Computed values

F6 Ni3 O6 Sb4 in No. 217 / r2SCAN+U / bulk over shear modulus 2.29 / longitudinal sound speed 4.94 km/s / transverse sound speed 2.59 km/s / mean sound speed 2.90 km/s / Debye temperature 358 K / minimum lattice thermal conductivity 0.97 W/(m K)
LiNbWO6 in P-421m / r²SCAN / bulk over shear modulus 1.76 / longitudinal sound speed 5.77 km/s / transverse sound speed 3.28 km/s / mean sound speed 3.65 km/s / Debye temperature 484 K / minimum lattice thermal conductivity 1.4 W/(m K)